Simulation summary

Task: estimate the HISS result for a Ga vacancy decorated with H near the interface of an Al2O3 overlayer on GaN(0001) (Al2O3/GaN interface 1, gallium-polar (0001) orientation of the GaN, 0.8 Å into the GaN) (remark: one site in one model; shallow levels aren't counted; includes a wider rearrangement of the stack).
Answer: stable charge with the Fermi level at the VBM of GaN 4 e and stable charge with the Fermi level at the CBM of GaN -2 e

Q: What does HSE06 give for an N vacancy near the interface of SiO2 on the polar faces of GaN (3.2 Å into GaN from interface 2, N-face GaN (000-1) / SiO2, 4-fold Ga coordination) (remark: one site in one model; shallow levels aren't counted)?
A: The stable charge with the Fermi level at the VBM of GaN is 3 e and the stable charge with the Fermi level at the CBM of GaN is -1 e.